Computed values

We ran B2GP-PLYP-D3(BJ)//ωB97X-D3(BJ) on the gas-phase electron-impact dissociative ionization Ru(PF$_{3}$)$_{5}$ + e⁻ → PF$_{3}$⁺ + Ru(PF$_{3}$)$_{4}$ + 2e⁻ (remark: not checked against measurements) and found that its E$_{th}$ (thermochemical, 0 K) is 13.30 eV.

We ran r2SCAN on an As-site vacancy neighboring substitutional Mg on the Ga site in ZB gallium arsenide (charge state -2) (remark: such values missed their lab check, which had only other elements; one k-point can split like atoms by about 0.3 eV) and found that its Ga 2p binding energy shift relative to defect-free bulk in the initial-state approximation (single atom 2.3 Å from the defect centre) is -0.91 eV, its Ga 2p binding energy shift relative to defect-free bulk in the initial-state approximation (single atom 2.6 Å from the defect centre) is 0.09 eV, its Ga 2p binding energy shift relative to defect-free bulk in the initial-state approximation (single atom 2.7 Å from the defect centre) is -0.15 eV, its initial-state Ga 2p ΔBE referenced to the defect-free host (1 atom, distance to defect center 4.2 Å, algebraic minimum over 2 nonequivalent sites at that distance) is -0.62 eV, its Ga 2p BE shift vs. defect-free bulk in the initial-state approximation (single atom 4.2 Å from the defect centre, higher-valued of 2 environments at this distance) is -0.54 eV and its Ga 2p binding energy shift relative to defect-free bulk in the initial-state approximation (single atom 4.3 Å from the defect centre) is -0.61 eV.

We ran r²SCAN+rVV10//rev-vdW-DF2 on the reaction Ni(tmeda)Cl2(g) + 6 SiH3Cl(g) → NiSi2(s) + tmeda(g) + 4 SiH2Cl2(g) + 5 H2(g) (tmeda: tetramethylethylenediamine) (remark: this method missed its lab check, putting depositions too far uphill) and found that its reaction energy without zero-point or thermal corrections is -1.94 eV, its Gibbs reaction energy at 200 °C, all gases at 1 bar each is -3.79 eV, its Gibbs reaction energy at 300 °C, all gases at 1 bar each is -4.12 eV and its Gibbs reaction energy at 400 °C, all gases at 1 bar each is -4.46 eV.

When an O atom (bonded to 1 Ga and 3 Zn; to 1 Ga and 2 Zn without the defect; 3.11 Å from the defect) at an O vacancy (charge +2; the missing O was bonded to 1 In, 1 Ga and 1 Zn; nearest metals Ga at 2.0 Å, Zn at 2.3 Å, In at 2.8 Å, Ga at 3.1 Å and Zn at 3.1 Å) in amorphous indium gallium zinc oxide with an atomic ratio of In:Ga:Zn = 1:4:1 is calculated with r2SCAN (remark: not checked against measurements; a learned potential made the glass; includes a lasting rearrangement of the glass; without the cell's charged background, about 0.2 eV higher per unit of positive charge; with the core hole its sign may differ), the initial-state ΔBE(O 1s) vs. the O mean in the defect-free film is 0.22 eV and the ΔE$_{B}$(O 1s, initial state) with respect to the same site in the defect-free cell is 0.29 eV.

We ran r2SCAN on an extra Mo atom in amorphous SrTiO3 (charge +2, mean over cells' lowest sites) (remark: this method missed its lab check; a learned potential made the glass; charge or spin leaves the guest in some cells) and found that its distance from Mo to its nearest neighbor is 2.01 Å.

When the reaction of ScHCl$_{2}$ with H$_{2}$ to form ScH$_{2}$Cl and HCl in the gas phase is calculated with PW6B95-D3(BJ)//ωB97X-D3(BJ) (remark: the same calculation in ωB97M-V missed its lab check on transition metals' reaction enthalpies), the ΔH$_{rxn}$ at 298 K is 219.3 kJ mol⁻¹.

We ran rev-vdW-DF2 on an ordered monolayer of the amine C4H11N (R-NH2 → RNH2*, R = butyl) on bare monoclinic ZrO2(001) (3.73 molecules per nm², 1 per cell) (remark: this kind of calculation missed its lab check; such tilts were far too large) and found that its tail tilt angle θ from the surface normal is 62 deg.

When Ca on Ga's site next to interstitial H in wurtzite GaN (P63mc) (charge 0) is calculated with r2SCAN, the q$_{Bader}$(N) for one atom 0.6 Å from the defect center is -1.57 e, the q$_{Bader}$(Ga) for one atom 2.1 Å from the defect center is 1.60 e, the mean QTAIM charge q(Ga) of 2 atoms 2.2 Å from the centre of the defect is 1.59 e, the q$_{Bader}$(N) for one atom 3.1 Å from the defect center is -1.62 e, the q$_{Bader}$(N) for one atom 3.2 Å from the defect center is -1.67 e and the average Bader charge of 3 N atoms 3.3 Å from the defect center (lower-valued of 2 types at that distance) is -1.65 e.

When Si$_{3}$H$_{8}$ adsorbate on tetragonal MoSi$_{2}$(112) (Si termination) precovered with C$_{6}$H$_{6}$ at 1.8 nm⁻² (1.65 nm² surface supercell) is calculated with rev-vdW-DF2, the longest Si-H bond length in the adsorbate is 1.50 Å and the longest Si-Si bond length in the adsorbate is 2.35 Å.

We ran r2SCAN on an O atom (bonded to 1 Ga and 2 Zn; 2.89 Å from the defect) at an O vacancy (charge 0; the missing O was bonded to 2 In and 1 Zn; nearest metals In at 1.8 Å, Zn at 2.0 Å, In at 2.1 Å, In at 3.5 Å and Ga at 3.5 Å) in amorphous indium gallium zinc oxide with an atomic ratio of In:Ga:Zn = 4:2:3 (remark: such values missed their lab check; a learned potential made the glass; the sign means little, as η is near 1) and found that its ¹⁷O QCC (C_Q) is 3.89 MHz and its asymmetry parameter η of the electric field gradient tensor is 0.91.

When a short-circuited metal-insulator-metal stack (metal: Mo(110), insulator: wurtzite Al$_{0.67}$Sc$_{0.33}$N(0001)) (8 cation planes thick, ordered alloy with zigzag chains of the rarer cation, bcc Mo strained to fit the film, abrupt single-domain model, polarized from bottom to top, with one N moved from the film's outermost layer into the electrode at the top interface, one per 83 Å², neutral cell, planes counted from the interface that the polarization points away from) is calculated with r²SCAN+rVV10 (remark: not checked against measurements), the band shift due to the defect at cation plane 1, relative to E$_{F}$ is -0.01 eV, the band shift due to the defect at cation plane 2, relative to E$_{F}$ is -0.04 eV, the band shift due to the defect at cation plane 3, relative to E$_{F}$ is -0.08 eV, the band shift due to the defect at cation plane 4, relative to E$_{F}$ is -0.13 eV, the band shift due to the defect at cation plane 5, relative to E$_{F}$ is -0.17 eV and the band shift due to the defect at cation plane 6, relative to E$_{F}$ is -0.20 eV.

We ran r²SCAN with HSE06 band edges on Sn on La's site in cubic La2O3 (Ia-3) (on the 8a site with 6 O neighbours at a mean 2.45 Å) (remark: a further charge may be stable; this method missed its lab check) and found that its most positive stable charge state is 1 e and its q$_{min}$ (lowest stable charge state) is -3 e.